Computed values

crystal; symmetry; system; theory; remark; result
baddeleyite-type hafnium(IV) oxide; -; W on the Hf site paired with a native O interstitial (W_Hf–Oᵢ), charge +1, spin 1/2, about C1 symmetry, nucleus: O with 3 Hf at 2.05 to 2.11 Å, 4.35 Å from the atom with the most spin; HSE06 hybrid DFT; this charge is never the stable one; "a_iso(¹⁷O) -5.21 MHz; ¹⁷O anisotropic hfi parameter (A∥ − a)/2 -2.91 MHz; net spin within the atom's Voronoi cell 0.016 electrons; s-projected spin magnetization within the atom's PAW sphere 0.001 electrons; p-orbital spin population in the atom's PAW sphere 0.014 electrons"
alpha-aluminum(III) oxide; R3̄c, no. 167; Rh on the Al site (RhAl), charge +2, spin 1, about C1 symmetry, nucleus: O with 3 Al at 1.88 to 2.03 Å and 1 Rh at 1.94 Å, 1.94 Å from the atom with the most spin; HSE06 hybrid DFT; -; "a_iso(¹⁷O) -4.08 MHz; ¹⁷O anisotropic hfi parameter (A∥ − a)/2 -7.36 MHz; net spin within the atom's Voronoi cell 0.072 electrons; s-projected spin magnetization within the atom's PAW sphere 0.001 electrons; p-orbital spin population in the atom's PAW sphere 0.059 electrons"
monoclinic zirconium(IV) oxide; -; C on the O site paired with Ga on the Zr site (CO–GaZr), charge +2, spin 1/2, on the O site with 3 Zr at a mean 2.09 Å, about C1 symmetry, nucleus: O with 1 C at 1.34 Å and 2 Zr at 2.18 to 2.22 Å, 1.34 Å from the atom with the most spin; PBEsol on HSE06 geometries; -; "a_iso(¹⁷O) -2.68 MHz; ¹⁷O anisotropic hfi parameter (A∥ − a)/2 -13.4 MHz; ¹⁷O quadrupole coupling constant -6.44 MHz; net spin within the atom's Voronoi cell 0.087 electrons"